First-principles data

r2SCAN+rVV10 gives a shorted capacitor of polar (Pca21) Hf0.5Zr0.5O2 (001) between Rh(111) electrodes (8 cation planes thick, ordered alloy, fcc Rh strained to fit the film, abrupt single-domain model, polarization counted from cubic fluorite, planes counted from the interface that the polarization points away from) (remark: not checked against measurements; the electrode is strained by up to 5.4%) an average Bader charge of the cations in cation plane 7 of 2.67 e and an average Bader charge of the cations in cation plane 8 of 2.45 e.

r2SCAN+rVV10 gives a shorted capacitor of wurtzite GaN (0001) between Au(111) electrodes (8 cation planes thick, fcc Au strained to fit the film, abrupt single-domain model, planes counted from the interface that the polarization points away from) (remark: not checked against measurements) an average Bader charge of the cations in cation plane 7 of 1.61 e and an average Bader charge of the cations in cation plane 8 of 1.46 e.

r2SCAN+rVV10 predicts that a wurtzite Ga0.67Sc0.33N(0001) film sandwiched between Nb-terminated NbN(111) electrodes under short-circuit conditions (8 cation layers thick, ordered alloy with zigzag minority-cation chains, rocksalt NbN strained to match the film, abrupt interfaces, single domain, layers numbered from the interface the polarization points away from) (remark: not checked against measurements; the electrode is strained by up to 6.2%) has an average Bader charge of the cations in cation plane 7 of 1.68 e and an average Bader charge of the cations in cation plane 8 of 1.06 e.

r2SCAN+rVV10 predicts that a short-circuited Ir(001)/KNbO3(001)/Ir(001) capacitor with a tetragonal P4mm film (17 cation planes thick, ending in KO, fcc Ir strained to fit the film, abrupt single-domain model, planes counted from the interface that the polarization points away from) (remark: not checked against measurements) has an average Bader charge of the cations in cation plane 7 of 0.83 e, an average Bader charge of the cations in cation plane 8 of 2.86 e, an average Bader charge of the cations in cation plane 9 of 0.83 e, an average Bader charge of the cations in cation plane 10 of 2.86 e, an average Bader charge of the cations in cation plane 11 of 0.83 e and an average Bader charge of the cations in cation plane 12 of 2.86 e.

r2SCAN+rVV10 predicts that a (001)-oriented ferroelectric BaTiO3 film (P4mm) sandwiched between short-circuited TiC(001) electrodes (17 cation planes thick, ending in TiO2, rock-salt TiC strained to fit the film, abrupt single-domain model, planes counted from the interface that the polarization points away from) (remark: not checked against measurements; the electrode is strained by up to 8.2%) has an average Bader charge of the cations in cation plane 7 of 2.30 e, an average Bader charge of the cations in cation plane 8 of 1.56 e, an average Bader charge of the cations in cation plane 9 of 2.30 e, an average Bader charge of the cations in cation plane 10 of 1.56 e, an average Bader charge of the cations in cation plane 11 of 2.30 e and an average Bader charge of the cations in cation plane 12 of 1.56 e.

r2SCAN+rVV10 gives a short-circuited SrVO3/PbZr0.5Ti0.5O3/SrVO3 (001) capacitor with a tetragonal P4mm film and VO2-terminated electrodes (17 cation planes thick, ending in PbO, ordered alloy, cubic perovskite SrVO3 strained to fit the film, abrupt single-domain model, planes counted from the interface that the polarization points away from) (remark: not checked against measurements) an average Bader charge of the cations in cation plane 7 of 1.40 e, an average Bader charge of the cations in cation plane 8 of 2.46 e, an average Bader charge of the cations in cation plane 9 of 1.40 e, an average Bader charge of the cations in cation plane 10 of 2.46 e, an average Bader charge of the cations in cation plane 11 of 1.40 e and an average Bader charge of the cations in cation plane 12 of 2.46 e.

r2SCAN+rVV10 predicts that a wurtzite GaN(0001) film sandwiched between N-terminated TaN(111) electrodes under short-circuit conditions (d = 8 cation planes, B1-phase TaN strained to be commensurate with the film, one domain, abrupt junctions, P pointing toward higher plane numbers) (remark: not checked against measurements; an electrode reconstructed) has an average Bader charge of the cations in cation plane 7 of 1.62 e and an average Bader charge of the cations in cation plane 8 of 1.64 e.

r2SCAN+rVV10 predicts that a short-circuited V(001)/PbTiO3(001)/V(001) capacitor with a tetragonal P4mm film (16 cation planes thick, ending in TiO2 below and PbO above, bcc V strained to fit the film, abrupt single-domain model, polarized toward the top interface, planes counted from the interface that the polarization points away from) (remark: not checked against measurements; the electrode is strained by up to 7.9%) has an average Bader charge of the cations in cation plane 7 of 2.28 e, an average Bader charge of the cations in cation plane 8 of 1.42 e, an average Bader charge of the cations in cation plane 9 of 2.28 e, an average Bader charge of the cations in cation plane 10 of 1.42 e, an average Bader charge of the cations in cation plane 11 of 2.28 e and an average Bader charge of the cations in cation plane 12 of 1.42 e.

r2SCAN+rVV10 predicts that a short-circuited Pt(001)/BaTiO3(001)/Pt(001) capacitor with a tetragonal P4mm film (21 cation planes thick, ending in BaO, fcc Pt strained to fit the film, abrupt single-domain model, planes counted from the interface that the polarization points away from) (remark: not checked against measurements) has an average Bader charge of the cations in cation plane 7 of 1.56 e, an average Bader charge of the cations in cation plane 8 of 2.28 e, an average Bader charge of the cations in cation plane 9 of 1.56 e, an average Bader charge of the cations in cation plane 10 of 2.28 e, an average Bader charge of the cations in cation plane 11 of 1.56 e and an average Bader charge of the cations in cation plane 12 of 2.28 e.

r2SCAN+rVV10 gives the CoSi2(001)/Pca2_1-Hf0.5Zr0.5O2(001)/CoSi2(001) junction in short circuit with Co termination of both electrodes (8 cation planes thick, ordered alloy, fluorite-type CoSi2 strained to fit the film, abrupt single-domain model, polarization counted from cubic fluorite, polarized from bottom to top, with one O vacancy in the outermost layer at the top interface, one per 53 Å², neutral cell, planes counted from the interface that the polarization points away from) (remark: not checked against measurements; the electrode is strained by up to 5.1%) an average Bader charge of the cations in cation plane 7 of 2.67 e and an average Bader charge of the cations in cation plane 8 of 2.31 e.

r2SCAN+rVV10 predicts that a shorted capacitor of wurtzite Al0.67Sc0.33N (0001) between Pt(111) electrodes (8 cation planes thick, ordered alloy with zigzag chains of the rarer cation, at +2% biaxial strain, fcc Pt strained to fit the film, abrupt single-domain model, planes counted from the interface that the polarization points away from) (remark: not checked against measurements) has an average Bader charge of the cations in cation plane 7 of 2.23 e and an average Bader charge of the cations in cation plane 8 of 2.19 e.

r2SCAN+rVV10 gives (001)-oriented polar orthorhombic Hf0.5Zr0.5O2 (space group Pca2_1) between short-circuited (110)-oriented molybdenum electrodes (8 cation planes thick, ordered alloy, bcc Mo strained to fit the film, abrupt single-domain model, polarization counted from cubic fluorite, with 1/2 O removed and 1/2 N added for each outermost cation at its top interface, polarized away from the top interface, planes counted from the interface that the polarization points away from) (remark: not checked against measurements) an average Bader charge of the cations in cation plane 7 of 2.66 e and an average Bader charge of the cations in cation plane 8 of 2.26 e.

r2SCAN+rVV10 predicts that a short-circuited SrRuO3/BaTiO3/SrRuO3 (001) capacitor with a tetragonal P4mm film and SrO-terminated electrodes (17 cation planes with TiO2 outermost, ε_biaxial = -1%, SrRuO3 (Pm-3m perovskite) strained to the film's in-plane cell, sharp-interface monodomain model, planes indexed across the film from the tail to the head of P) (remark: not checked against measurements) has an average Bader charge of the cations in cation plane 7 of 2.29 e, an average Bader charge of the cations in cation plane 8 of 1.56 e, an average Bader charge of the cations in cation plane 9 of 2.29 e, an average Bader charge of the cations in cation plane 10 of 1.56 e, an average Bader charge of the cations in cation plane 11 of 2.29 e and an average Bader charge of the cations in cation plane 12 of 1.56 e.

r2SCAN+rVV10 predicts that a short-circuited SrRuO3/PbTiO3/SrRuO3 (001) capacitor with a tetragonal P4mm film and SrO-terminated electrodes (17 cation planes with TiO2 outermost, ε_biaxial = -3%, SrRuO3 (Pm-3m perovskite) strained to the film's in-plane cell, sharp-interface monodomain model, planes indexed across the film from the tail to the head of P) (remark: not checked against measurements) has an average Bader charge of the cations in cation plane 7 of 2.28 e, an average Bader charge of the cations in cation plane 8 of 1.43 e, an average Bader charge of the cations in cation plane 9 of 2.28 e, an average Bader charge of the cations in cation plane 10 of 1.43 e, an average Bader charge of the cations in cation plane 11 of 2.28 e and an average Bader charge of the cations in cation plane 12 of 1.43 e.

r2SCAN+rVV10 gives a shorted capacitor of polar (Pca21) Hf0.5Zr0.5O2 (001) between Ti-ended TiN(111) electrodes (8 cation planes thick, ordered alloy, rock-salt TiN strained to fit the film, abrupt single-domain model, polarization counted from cubic fluorite, with 1/6 O removed for each outermost cation at its top interface, polarized away from the top interface, planes counted from the interface that the polarization points away from) (remark: not checked against measurements; the film became distorted at an interface) an average Bader charge of the cations in cation plane 7 of 2.54 e and an average Bader charge of the cations in cation plane 8 of 1.96 e.

r2SCAN+rVV10 predicts that a shorted capacitor of wurtzite ZnO (0001) between Ir(111) electrodes (8 cation planes thick, fcc Ir strained to fit the film, abrupt single-domain model, planes counted from the interface that the polarization points away from) (remark: not checked against measurements) has an average Bader charge of the cations in cation plane 7 of 1.26 e and an average Bader charge of the cations in cation plane 8 of 1.10 e.